Computed values

Compound	System	Method	Greatest force pulling the Cl back [eV/Å]	Rise of the Cl at the greatest force [Å]	Angle of its flight from the normal (as the Cl comes clear) [degrees]	Kinetic energy of its lateral motion (as the Cl comes clear) [eV]	Kinetic energy of the slab (as the Cl comes clear) [eV]	Largest displacement in the slab (as the Cl comes clear) [Å]
single-layer MoS2 loaded with 2.9 nm⁻² of added Cl	recoil ejection of Cl from the surface, 3.439 eV Cl recoil perpendicular to and away from the surface, outermost site, 1 Cl–Mo surface bond, cell area 1.40 nm², 0 K, one run	r2SCAN molecular dynamics	2.17	0.57	22	0.08	0.34	0.30